First-principles data

HSE06 run on boron nitride (BN) [F-43m], substitutional Co on the B site, charge state 0, S = 1, approximately Cs symmetry finished: net unpaired spin on all boron atoms combined = 0.07 electrons, net unpaired spin on all cobalt atoms combined = 1.64 electrons, net unpaired spin on all nitrogen atoms combined = 0.30 electrons
r2SCAN ΔSCF on r2SCAN+rVV10 geometries run on amorphous HfO2 with 6.7 OH per nm², surface Hf atom (bonded to 6 O, and to Cl of the adsorbate; 1.4 Å below the adsorbate-free surface's top heavy atom) beside intact adsorbed NbCl5, coverage 0.84 per nm² (remark: its lab check passed, but had no case like this; one small patch, and a learned potential made the glass; a bond of the surface opens; less sure for a transition metal in a compound) finished: Hf 4f7/2 chemical shift referenced to the substrate's own Hf 4f7/2 line = 0.76 eV, Hf 4f7/2 initial-state shift vs. the substrate line = 0.64 eV, relaxation contribution to the Hf 4f7/2 chemical shift with respect to the substrate peak = 0.12 eV
r²SCAN run on a-InGaZnO (In:Ga:Zn = 1:4:1), O atom (bonded to 3 Ga; 2.72 Å from the defect) at interstitial H (charge -1; as H on metal; nearest metals Ga at 1.6 Å, Ga at 1.8 Å, Zn at 2.8 Å, Ga at 3.1 Å and In at 3.2 Å) (remark: not checked against measurements; a learned potential made the glass; usually not the lowest form at this charge; without the cell's charged background, about 0.2 eV higher per unit of positive charge; with the core hole its sign may differ) finished: initial-state ΔBE(O 1s) vs. the O mean in the defect-free film = -0.29 eV, initial-state O 1s core-level binding energy shift relative to the same atom in the defect-free structure = 0.11 eV
PBEsol on HSE06 geometries run on 4H-silicon carbide [P6_3mc], pair made of substitutional Ga on the Si site and substitutional Sc on the Si site, 4H polytype, charge -1, spin 1/2, on the hexagonal site of Si and the quasi-cubic site of Si, about Cs symmetry, nucleus: Si with 4 C at 1.87 to 1.89 Å, 4.51 Å from the atom with the most spin, mean of 2 alike finished: integrated spin magnetization in the atom's Voronoi volume = 0.008 electrons
HSE06 run on complex of one oxygen vacancy and 2 hydrogen atoms near the interface of Si4O5N2 on Si(001), 4.7 Å deep in a-Si4O5N2, measured from interface 1 (remark: one site in one model; one charge is only metastable; the passivant doesn't stay bonded at the defect; the defect moves or rebonds away from this site; its rebonding leaves an atom further out short of a bond; this method missed its lab check) finished: Et − Ev (+4/+3), Si = -1.06 eV, Et − Ev (+3/+2), Si = -0.31 eV
harmonic transition-state theory on r2SCAN+rVV10//rev-vdW-DF2 run on reaction Rh(CH2CHCHCH2)(Cp)* → Rh(CH2CHCCH2)(Cp)* + H* on Rh(111) precovered with 7.6 CO per nm², 1.57 nm² surface supercell (remark: the same calculation in rev-vdW-DF2 missed its lab check on clean surfaces' barriers; an adsorbate's ring lies on the surface, and has nearly left its metal; the slab's lower magnetic state isn't used; may be too fast, as any rise to the separated fragments isn't counted) finished: 200 °C forward rate constant, log10(k/s⁻¹) = 1.3, 300 °C forward rate constant, log10(k/s⁻¹) = 3.3, 400 °C forward rate constant, log10(k/s⁻¹) = 4.8
DD-r2SCAN run on bixbyite yttrium oxide, substitutional Bi on the Y site, Y site, CN = 6 (O), d_avg = 2.28 Å, M = 1 μB (q = -1), 0 μB (q = -2), metastable at q = -2 (remark: one charge is never the lowest (negative U); such values missed their lab check) finished: vertical photoluminescence energy for electron capture at charge -1 = 0.11 eV, vertical photoionisation energy for electron release from charge state -2 = 2.76 eV
r2SCAN on r2SCAN+rVV10 geometries run on niobium-doped 2H-MoTe2 (P63/mmc) at a doping level of 2.6×10²⁰ atoms/cm³ (2% Mo-site substitution), bulk layered host at its undoped r2SCAN+rVV10 lattice constants, regularly spaced neutral dopants, without spin-orbit effects (remark: not checked against measurements; the sampled k-points may miss some valleys) finished: Fermi level position below the valence band maximum = 0.084 eV, Fermi level position below the conduction band minimum = 0.948 eV
harmonic transition-state theory on rev-vdW-DF2 run on SiH2I2(ads) → SiH2I(ads) + I(ads) on Ni-terminated δ-Ni2Si(100) (axes b < a < c), Cl-precovered at 5.7 nm⁻², 1.05 nm² surface supercell (remark: this method missed its lab check on clean surfaces' barriers; an adsorbed state may be short-lived; it may split as it lands) finished: 200 °C forward rate constant, log10(k/s⁻¹) = 9.5, 300 °C forward rate constant, log10(k/s⁻¹) = 10.0, 400 °C forward rate constant, log10(k/s⁻¹) = 10.3
RPBE ΔSCF on r2SCAN+rVV10 geometries run on bare Ru(0001), C atom (in C14H17Ru; bonded to H, 2 C and Ru, and to 2 Ru of the surface) of the adsorbed product of the step Ru(EtCp)2 → C14H17Ru* + H* (Ru(EtCp)2 dissociates at a C-H bond of an ethyl's CH3), coverage 0.99 per nm² (remark: not checked against measurements; the product may have lower forms) finished: core-level C 1s binding-energy shift (relative to C bonded to H, 2 C and Ru in gaseous Ru(EtCp)2, the lower in binding energy of 2 such, after adding the adsorbate-free surface's work function) = 0.58 eV
r²SCAN run on ditungsten carbide (W2C) [P-31m], Rh interstitial migration (remark: not checked against measurements) finished: migration barrier within the (001) plane = 1.54 eV, migration barrier in all three dimensions = 2.48 eV, solution energy at the highest saddle point, relative to bulk Rh = 5.50 eV
rev-vdW-DF2//r2SCAN+rVV10 run on SnF4 (001) surface, reaction Sn(OCH3)2* + F* + CH3OH(g) → Sn(OCH3)3* + HF(g) at a top Sn atom (originally bonded to 6 F), surface unit cell of 1.65 nm² (remark: not checked against measurements) finished: ligand uptake energy (negative = exothermic) = 0.09 eV
transition-state theory on rev-vdW-DF2//r2SCAN+rVV10 run on α-cristobalite SiO2(101) with 4.9 single silanols per nm², reaction In-O-H* + InMe3 → In-O-InMe2* + CH4 (next cycle's ligand exchange; following O-H* + InMe3 → O-InMe2* + CH4 and then O-InMe2* + H2O → O-InMe(OH)* + CH4 and then O-InMe(OH)* + H2O → O-In(OH)2* + CH4; the grafted In is bonded to one O and one OH of the surface), 1.63 nm² cell (remark: r2SCAN+rVV10 missed its lab check on barriers; the reference surface relaxed to a lower form; the starting fragment isn't quite the equation's) finished: log10 of the rate constant (s⁻¹) for reaction from the adsorbed state at 300 °C = 6.9, log10 of the rate constant (s⁻¹) for reaction from the adsorbed state at 400 °C = 7.7
PBEsol ΔSCF on r2SCAN+rVV10 geometries run on GaN(10-10), with one F on each top Ga and one H on each top N, O atom (in Cl2MoO2; bonded to Mo, and to Ga of the surface) of reacted MoO2Cl2 (turned into Cl2FMoO2 (with F from the slab, on F and Ga)), coverage 1.01 per nm² (remark: not checked against measurements; other products may be lower) finished: O 1s BE shift (reference: O attached to Mo in MoO2Cl2 vapor) = -1.43 eV
DD-r2SCAN run on β-gallium oxide [C2/m], pair made of substitutional Zr on the Ga site and a H interstitial defect, most stable configuration of each charge state (remark: the pair may not be bound; not checked against measurements) finished: P_min (q = +2, EF at VBM), lowest principal value of the elastic dipole tensor Pij (P > 0 for expansion) = 12.6 eV, elastic dipole tensor, middle principal component, q = +2, EF at VBM, positive if the defect expands the lattice = 15.0 eV, largest principal value of the elastic dipole tensor in charge state +2 with the Fermi level at the VBM (positive for lattice expansion) = 16.3 eV
RPBE ΔSCF on r2SCAN+rVV10 geometries run on pristine TiN(100), surface Ti atom (bonded to 5 N, and to O of the adsorbate; level with the adsorbate-free surface's top heavy atom; one of 2 alike) beside reacted BuPO3H2 (split into C4H10O3P (on Ti) and H (on Ti)), at a coverage of 0.56/nm² (remark: its lab check passed, but had no case like this; other products may be lower) finished: Ti 2p3/2 chemical shift referenced to the substrate's own Ti 2p3/2 line = 0.46 eV
HSE06 run on cubic indium oxide, pair made of substitutional Mg on the In site and substitutional Sn on the In site, charge +1, spin 1/2, on the In site with 6 O at a mean 2.18 Å and the In site with 6 O at a mean 2.19 Å, about C1 symmetry, nucleus: In with 6 O at 2.11 to 2.29 Å, 2.29 Å from the atom with the most spin finished: ¹¹⁵In nuclear quadrupole coupling constant = 184 MHz, electric field gradient asymmetry parameter = 0.53, integrated spin magnetization in the atom's Voronoi volume = -0.005 electrons, integrated s spin density inside the atomic PAW sphere = -0.003 electrons, l = 1 component of the spin population in the atom's PAW sphere = -0.005 electrons, d-projected spin magnetization within the atom's PAW sphere = -0.001 electrons
LAK on r2SCAN geometries run on amorphous In-Zn-O with In:Zn = 1:3, O atom (bonded to 1 In and 3 Zn; 3.96 Å from the defect) at interstitial H (charge -1; as a hydroxyl; nearest metals Zn at 2.3 Å, Zn at 2.4 Å, Zn at 2.5 Å, Zn at 2.5 Å and Zn at 2.5 Å) (remark: such values missed their lab check; a learned potential made the glass; it may ionize in a larger cell; metals trap two of the electrons, and in HSE06 such forms are almost never as stable as charge +1) finished: ¹⁷O quadrupolar coupling constant C_Q = -2.44 MHz
rev-vdW-DF2//r2SCAN+rVV10 run on amorphous Si3N4 slab bearing 4.3 NH2 and 4.3 NH per square nanometer of surface, etch step (*N)3Si(NH2) + HCl(g) → (*N)3SiCl + NH3(g) (HCl replacing NH2), at the silicon atom originally bound to nitrogen at 1.72, 1.75, 1.77 and 1.77 Å, with the 1.72 Å bond being cleaved, 1.16 nm² slab model (remark: not checked against measurements; a proton is already shared or passed in the adsorbed state; one patch of a glass that a learned potential made; one site of one small amorphous model; the surface is metastable, as it has a lower form) finished: energy change on adsorption of the intact reactant (negative if bound) = -1.30 eV
r2SCAN+rVV10//rev-vdW-DF2 run on reaction Ni(iPr-amd)* → Ni* + iPr-amd* on Al-terminated NiAl(100), iPr-amd: N,N'-diisopropylacetamidinate (remark: the same calculation in rev-vdW-DF2 missed its lab check; no saddle was found on the path) finished: Ea along the proposed path (from the adsorbed reactant) = 0.85 eV
collision-limit rate theory on ωB97M-V//ωB97X-D3(BJ) run on gas-phase formation of Ta(CH3)5 and Al(CH3)2Cl from Ta(CH3)4Cl and Al(CH3)3 via ligand exchange (remark: not checked against measurements; no saddle was found, and the real rate may be far lower) finished: log10 of an upper bound on the fraction of collisions that lead to reaction at 100 °C in the high-pressure limit = -2.2, log10 of an upper bound on the fraction of collisions that lead to reaction at 200 °C in the high-pressure limit = -1.7, log10 of an upper bound on the fraction of collisions that lead to reaction at 300 °C in the high-pressure limit = -1.4, log10 of an upper bound on the fraction of collisions that lead to reaction at 400 °C in the high-pressure limit = -1.1
HSE06 ΔSCF on r2SCAN geometries run on amorphous Ga-Zn oxide (Ga:Zn = 1:1), Ga atom (neighbours O at 1.83, 1.88 and 1.90 Å; H at 1.56 Å; nearest metal Zn at 3.03 Å; 1.56 Å from the defect) at interstitial H (charge -1; as H on metal; nearest metals Ga at 1.6 Å, Zn at 2.1 Å, Ga at 2.9 Å, Zn at 3.0 Å and Zn at 3.3 Å) (remark: not checked against measurements; a learned potential made the glass; usually not the lowest form at this charge; without the cell's charged background, about 0.2 eV higher per unit of positive charge) finished: Ga 2p core-level shift (CLS) from the mean Ga binding energy in the pristine film = -0.33 eV
ωB97M-V/C-PCM//B3LYP-D4 run on aqueous Mo-O scission with HF2⁻ as the etching species (MoO2(OH)-OMoO2OH cluster for MoO3), 6 additional explicit waters, etchant concentration 1 mol/L, via initial coordination of the entering group to the metal (remark: this method missed its lab check; the metal has fewer neighbors than in many solids, so may react far more easily than its film; the metal may hold too few waters; ωB97M-V's barriers on metals are below measured ones; forms with a further bridge, which can be much lower, were left out) finished: maximum Gibbs energy rise from the reactants or any minimum to a later transition state at 25 °C = 34.1 kJ/mol, log₁₀(k_TST/s⁻¹) per bond (25 °C, [etchant] = 1 M) = 6.8
HSE06 on r2SCAN geometries run on bare MgO(100) modified by 2:1 F-for-O replacement (5.7/nm²), recoil ejection of MgF from the surface, outward-normal kick to the whole MgF group incl. shared ligands, 1 Mg-O, 3 Mg-F and 2 F-Mg bonds to the surface, Mg 0.16 Å below the highest atom, 1.41 nm² cell, 0 K (remark: not checked against measurements) finished: neutral MgF removal energy at frozen geometry = 10.10 eV
r2SCAN+rVV10 run on bilayer GaSe-type Ga2SSe, AbbA CbbC stacking, top layer flipped relative to the bottom one so that S faces S, top layer S-Ga-Ga-Se from the bottom, sites labeled bottom to top, uppercase for anions and lowercase for cations (remark: not checked against measurements; rough, as the fitted sliding curve is poor) finished: in-plane rigid-layer mode frequency = 15.5 cm⁻¹
r²SCAN run on Mn substituting for Ni at the coincidence interface of Si-terminated NiSi2(111) with O-terminated α-quartz SiO2(0001), solute at the most compressed of the Ni sites, 0.88 nm² of interface per solute, matching 7:4 surface unit cells, rotated 19.1°, SiO2 at 2.4% and 2.4% strain (remark: not checked against measurements; an idealized interface, with no sites tried inside the SiO2; the partner has distorted) finished: impurity segregation energy with respect to a substitutional lattice site in bulk NiSi2 (negative if bound) = 1.23 eV
r²SCAN run on amorphous In-Ga-O with In:Ga = 2:1, In atom (bonded to 5 O; to 6 O without the defect; 3.65 Å from the defect) at an O vacancy holding one H (charge +1; as H on metal; the missing O was bonded to 2 In and 2 Ga; nearest metals Ga at 1.8 Å, Ga at 2.6 Å, In at 2.7 Å, Ga at 3.5 Å and Ga at 3.5 Å) (remark: not checked against measurements; a learned potential made the glass; includes a lasting rearrangement of the glass; without the cell's charged background, about 0.2 eV higher per unit of positive charge; with the core hole its sign may differ) finished: initial-state ΔBE(In 1s) vs. the In mean in the defect-free film = 0.26 eV, initial-state In 1s core-level binding energy shift relative to the same atom in the defect-free structure = 0.00 eV
PBEsol on r2SCAN geometries run on TiTaN2 [I41/amd], Fe on Ta's site, an ordered alloy (remark: not checked against measurements) finished: Fe impurity formation energy, referenced to bulk Fe and bulk Ta = 2.38 eV
r2SCAN+rVV10 run on CF4 adsorbed on bare Pt(111), coverage 0.94 per nm², intact finished: Q_Bader(adsorbate), net = -0.03 e, ΔWF on adsorption = -0.12 eV
rev-vdW-DF2 run on atomic N adsorbate on the Cu(111) slab, N coverage 5.9 atoms/nm² (3 per cell), most weakly bound adatom at its most stable site, the rest staying adsorbed (remark: this atom moved to a lower site on the surface, so it may no longer be the most weakly bound; metastable, as a structure with two adatoms bonded lies lower) finished: frequency ν of the softest of the three localized N modes with the host held fixed = 359 cm⁻¹, N local vibrational mode (LVM) frequency, middle of three, host frozen = 473 cm⁻¹, highest of the three vibrational frequencies of N (host atoms fixed) = 631 cm⁻¹
PBEsol run on OH-terminated amorphous InGaZnO4 (6.9 OH nm⁻²), band of the antisymmetric C-H stretch of CH3 bonded to C (6 modes per cell) at the reacting site before the step O-H* + O-SiH2(NHtBu)* → (O)2SiH2* + tBuNH2 (earlier: SiH2(NHtBu)2 binds at O-H and loses NHtBu as tBuNH2), 1.2 nm² supercell (remark: one small patch, and a learned potential made the glass) finished: average interatomic distance in the bonds that stretch = 1.104 Å
transition-state theory on r2SCAN+rVV10 run on hydroxylated rutile SnO2(110), with 4.7 terminal OH and 4.7 bridging OH per nm², reaction O-SnI3* + H2O → O-SnI2(OH)* + HI (co-reactant's ligand exchange; following O-H* + SnI4 → O-SnI3* + HI; the grafted Sn is bonded to one O and one OH of the surface), 1.29 nm² surface cell (remark: this method missed its lab check on barriers; sensitive to the slab's thickness; the products lie above the transition state; the saddle may be that of another motion) finished: log10 of the barrier-crossing rate in s⁻¹ per vacant site from the gas phase at 100 °C and 1 Torr = -2.4, log10 of the barrier-crossing rate in s⁻¹ per vacant site from the gas phase at 200 °C and 1 Torr = -1.2, log10 of the barrier-crossing rate in s⁻¹ per vacant site from the gas phase at 300 °C and 1 Torr = -0.4, log10 of the barrier-crossing rate in s⁻¹ per vacant site from the gas phase at 400 °C and 1 Torr = 0.2, log10 of the rate constant (s⁻¹) for reaction from the adsorbed state at 100 °C = -0.5, log10 of the rate constant (s⁻¹) for reaction from the adsorbed state at 200 °C = 2.6